First-principles data

Calculations on the reaction As-As + HF → As-F + H-As of one molecule with one As-As bond in As₂Se₃ (amorphous) (at one 2.52 Å bond picked as typical, with the attacked As bonded to 2 Se and 1 As, and the leaving As to 2 Se and 1 As at angles of 93° and 106° to the bond, with the molecule beside it, before it reacts) with r2SCAN+rVV10 (remark: a learned potential made the glass) yield a Bader atomic charge Q of the attacked arsenic centre of 0.42 e, a Bader charge on the leaving As atom of 0.29 e, a Bader charge on the F atom of the molecule of -0.80 e and a Bader charge on the transferred H atom of 0.67 e.